DFT results

| Formula | Space group | System | Theory | Theoretical energy band gap [eV] |
|---|---|---|---|---|
| MoWN2 | Cc, no. 9 | under biaxial strain of +1.5% in the (010) plane, other dimensions fixed | DFT (PBEsol) | 0.00 |